Crystal & Case & Method & Remark & Si 2p binding energy shift with respect to the same atom without the defect [eV] \\
\hline
nitrided SiO$_{2}$/Si(001) & Si atom (bonded to 1 O at 1.66 Å, 1 S at 2.12 Å and 2 Si at 2.34 to 2.35 Å; bonded to the added S; 1.2 Å into the Si from the interface) at a regular Si-Si bond with added S (charge 0; 0.9 Å into the Si from the interface) in a stack & r2SCAN ΔSCF on HSE06 geometries & atoms' shifts narrowly missed their lab check; one small model of the interface; the frozen core made Si's shifts 12% too large in test molecules & 0.40 \\
SiO$_{2}$ on 4H-SiC(0001) and (000-1) & Si atom (bonded to 3 O at 1.61 to 1.65 Å and 1 Si at 2.41 Å; 1.3 Å from the defect's centre; 3.6 Å into the amorphous SiO2 from the interface at the Si face (0001) of 4H-SiC) at an O vacancy (charge 0; 2.7 Å into the amorphous SiO2 from the interface at the Si face (0001) of 4H-SiC) in a stack & r2SCAN ΔSCF on HSE06 geometries & atoms' shifts narrowly missed their lab check; one small model of the interface; the frozen core made Si's shifts 12% too large in test molecules & -0.66 \\